Sn2ZrPtS4Se4, two-dimensional crystal; DFT (PBE); EA: 5.23 eV